the reaction AlH2(acac)* → AlH(acac)* + H* on Mo(110), acac: acetylacetonate; harmonic transition-state theory on optB88-vdW//rev-vdW-DF2 (remark: the same calculation in rev-vdW-DF2 missed its lab check on barriers); log10 of the forward rate constant in s⁻¹ (200 °C) 12.7; log10 of the forward rate constant in s⁻¹ (300 °C) 12.8; log10 of the forward rate constant in s⁻¹ (400 °C) 12.9; log10 of the backward rate constant in s⁻¹ (300 °C, per site at unit coverages) 10.9; log10 of the reaction probability per collision from the gas (300 °C) 0.0
reaction Co(tmeda)Cl2* + H* → Co(tmeda)Cl* + HCl* on Co/Si-terminated CoSi2(110), tmeda: tetramethylethylenediamine; harmonic transition-state theory on optB88-vdW//rev-vdW-DF2 (remark: the same calculation in rev-vdW-DF2 missed its lab check on barriers; the path's real top is probably higher; probably too high; only an estimate, as no saddle converged); log10 of the forward rate constant in s⁻¹ (200 °C, per site at unit coverages) 6.1; log10 of the forward rate constant in s⁻¹ (300 °C, per site at unit coverages) 7.8; log10 of the forward rate constant in s⁻¹ (400 °C, per site at unit coverages) 9.1; log10 of the backward rate constant in s⁻¹ (300 °C, per site at unit coverages) 10.5
elementary step Al(CH₃)₂* + NiCl₂* → Al(CH₃)₂Cl* + NiCl* on Al-terminated NiAl(100); harmonic transition-state theory on r²SCAN+rVV10//rev-vdW-DF2 (remark: the same calculation in rev-vdW-DF2 missed its lab check on barriers; close to its periodic image, so may depend on the cell's size; further bonds break past the saddle); log10 of the forward rate constant in s⁻¹ (200 °C, per site at unit coverages) 6.8; log10 of the forward rate constant in s⁻¹ (300 °C, per site at unit coverages) 7.8; log10 of the forward rate constant in s⁻¹ (400 °C, per site at unit coverages) 8.5; log10 of the backward rate constant in s⁻¹ (300 °C, per site at unit coverages) 9.3
loss of one H atom from adsorbed SiH₄ to the Rh(111) surface, leaving SiH₃* and H*, at a fluorine precoverage of 11.9 atoms per nm², 1.01 nm² cell; harmonic transition-state theory on r²SCAN+rVV10//rev-vdW-DF2 (remark: the same calculation in rev-vdW-DF2 missed its lab check on clean surfaces' barriers; it may split as it lands; the slab's lower magnetic state isn't used); log10 of the forward rate constant in s⁻¹ (200 °C) 6.8; log10 of the forward rate constant in s⁻¹ (300 °C) 7.8; log10 of the forward rate constant in s⁻¹ (400 °C) 8.6
SiH₃N(CH₃)₂* dissociation to SiH₂N(CH₃)₂* and H* on NiSi(010) with mixed Ni/Si termination (indexed with b < a < c); harmonic transition-state theory on RPBE//rev-vdW-DF2; log10 of the forward rate constant in s⁻¹ (200 °C) 12.6; log10 of the forward rate constant in s⁻¹ (300 °C) 12.7; log10 of the forward rate constant in s⁻¹ (400 °C) 12.8; log10 of the backward rate constant in s⁻¹ (300 °C, per site at unit coverages) 6.6; log10 of the reaction probability per collision from the gas (300 °C) -3.0
reaction Ru(EtCp)2* → Ru(cyclo[C(CHCH3)CHCHCHCH])(EtCp)* + H* on Ru(0001) precovered with 7.5 CO per nm², 1.59 nm² cell; harmonic transition-state theory on optB88-vdW//rev-vdW-DF2 (remark: the same calculation in rev-vdW-DF2 missed its lab check on clean surfaces' barriers; may be too fast, as any rise to the separated fragments isn't counted); log10 of the forward rate constant in s⁻¹ (200 °C) 7.2; log10 of the forward rate constant in s⁻¹ (300 °C) 8.2; log10 of the forward rate constant in s⁻¹ (400 °C) 8.9
Ir(hfac)(CO)₂* → Ir(CF₃C(O)CC(CF₃)O)(CO)₂* + H* on Ir(111) with 5.0 O atoms nm⁻² preadsorbed, 1.61 nm² cell, hfac: hexafluoroacetylacetonate; harmonic transition-state theory on rev-vdW-DF2 (remark: this method missed its lab check on clean surfaces' barriers; the barrier may be far too high, as the path may not begin at the reactant's lowest pose; may be too fast, as any rise to the separated fragments isn't counted); log10 of the forward rate constant in s⁻¹ (200 °C) 0.7; log10 of the forward rate constant in s⁻¹ (300 °C) 2.8; log10 of the forward rate constant in s⁻¹ (400 °C) 4.3; log10 of the reaction probability per collision from the gas (300 °C, if the layer doesn't block it) 0.0
reaction Al(N(CH3)2)(acac)* → Al(acac)* + N(CH3)2* on Al/Cu-terminated η2-CuAl(001) (axes b < c < a), acac: acetylacetonate; harmonic transition-state theory on r²SCAN+rVV10//rev-vdW-DF2 (remark: the same calculation in rev-vdW-DF2 missed its lab check on barriers; the saddle has no imaginary mode on a rigid slab); log10 of the forward rate constant in s⁻¹ (200 °C) -1.6; log10 of the forward rate constant in s⁻¹ (300 °C) 1.1; log10 of the forward rate constant in s⁻¹ (400 °C) 2.9; log10 of the backward rate constant in s⁻¹ (300 °C, per site at unit coverages) 8.1
the reaction Cu(iPr-amd)* → Cu* + iPr-amd* on Al/Cu-terminated θ-CuAl2(101), iPr-amd: N,N'-diisopropylacetamidinate; harmonic transition-state theory on optB88-vdW//rev-vdW-DF2 (remark: the same calculation in rev-vdW-DF2 missed its lab check on barriers; the saddle has no imaginary mode on a rigid slab); log10 of the forward rate constant in s⁻¹ (200 °C) 8.5; log10 of the forward rate constant in s⁻¹ (300 °C) 9.2; log10 of the forward rate constant in s⁻¹ (400 °C) 9.7; log10 of the backward rate constant in s⁻¹ (300 °C, per site at unit coverages) 7.7; log10 of the reaction probability per collision from the gas (300 °C) 0.0
the reaction COOH* → CO* + OH* on Si/Ti-terminated Ti5Si3(0001); harmonic transition-state theory on r²SCAN+rVV10//rev-vdW-DF2 (remark: the same calculation in rev-vdW-DF2 missed its lab check on barriers; run without spin, with rev-vdW-DF2's change with spin added; the program warned about an electronic state); log10 of the forward rate constant in s⁻¹ (200 °C) 12.1; log10 of the forward rate constant in s⁻¹ (300 °C) 12.2; log10 of the forward rate constant in s⁻¹ (400 °C) 12.3; log10 of the backward rate constant in s⁻¹ (300 °C, per site at unit coverages) -8.7
reaction Al(CH3)(Cp)* → Al(CH3)* + (Cp)* on Al-terminated Ni2Al3(10-11); harmonic transition-state theory on optB88-vdW//rev-vdW-DF2 (remark: the same calculation in rev-vdW-DF2 missed its lab check on barriers); log10 of the forward rate constant in s⁻¹ (200 °C) 11.5; log10 of the forward rate constant in s⁻¹ (300 °C) 11.8; log10 of the forward rate constant in s⁻¹ (400 °C) 12.1; log10 of the backward rate constant in s⁻¹ (300 °C, per site at unit coverages) 2.7
decomposition of MoOCl₄* to MoCl₄* + O* over silicon-terminated Mo₃Si(110) with preadsorbed iodine (5.2 atoms/nm²), 1.35 nm² cell; harmonic transition-state theory on rev-vdW-DF2 (remark: this method missed its lab check on clean surfaces' barriers; the layer rearranges into a higher form than its reference, and a lower one may exist; may be too fast, as any rise to the separated fragments isn't counted); log10 of the forward rate constant in s⁻¹ (200 °C) -1.6; log10 of the forward rate constant in s⁻¹ (300 °C) 0.8; log10 of the forward rate constant in s⁻¹ (400 °C) 2.4; log10 of the reaction probability per collision from the gas (300 °C, if the layer doesn't block it) 0.0
decomposition SiF₂N(CH₃)₂* → N(CH₃)₂* + SiF₂* on Si/Ti-terminated C54-structured TiSi₂(131) (axes a < b < c); harmonic transition-state theory on rev-vdW-DF2 (remark: this method missed its lab check on barriers); log10 of the forward rate constant in s⁻¹ (200 °C) 8.2; log10 of the forward rate constant in s⁻¹ (300 °C) 9.1; log10 of the forward rate constant in s⁻¹ (400 °C) 9.8; log10 of the backward rate constant in s⁻¹ (300 °C, per site at unit coverages) 9.2
TaF₅* → TaF₄* + F* on Al-terminated Al₃Ta(110) with 17.2 Al/nm² preadsorbed, 1.4 nm² cell; harmonic transition-state theory on r²SCAN+rVV10//rev-vdW-DF2 (remark: the same calculation in rev-vdW-DF2 missed its lab check on clean surfaces' barriers; may be too fast, as any rise to the separated fragments isn't counted); log10 of the forward rate constant in s⁻¹ (200 °C) 9.0; log10 of the forward rate constant in s⁻¹ (300 °C) 9.6; log10 of the forward rate constant in s⁻¹ (400 °C) 10.0; log10 of the reaction probability per collision from the gas (300 °C) 0.0
hydrogen transfer from adsorbed SiHBr₂ to the Si-terminated (101̄1) surface of hexagonal MoSi₂ to form adsorbed SiBr₂; harmonic transition-state theory on optB88-vdW//rev-vdW-DF2 (remark: the same calculation in rev-vdW-DF2 missed its lab check on barriers; the surface itself rearranges; a bond is so stretched that an adsorbate may be little more than its pieces; no saddle, as the path falls straight to the products); log10 of the forward rate constant in s⁻¹ (200 °C) 11.3; log10 of the forward rate constant in s⁻¹ (300 °C) 11.5; log10 of the forward rate constant in s⁻¹ (400 °C) 11.6
Mo(NH₂)(PF₃)₄* decomposition to Mo(NH)(PF₃)₄* + H* over Mo/N-terminated β-Mo₂N(001); harmonic transition-state theory on r²SCAN+rVV10//rev-vdW-DF2 (remark: the same calculation in rev-vdW-DF2 missed its lab check on barriers); log10 of the forward rate constant in s⁻¹ (200 °C) 2.6; log10 of the forward rate constant in s⁻¹ (300 °C) 4.5; log10 of the forward rate constant in s⁻¹ (400 °C) 5.8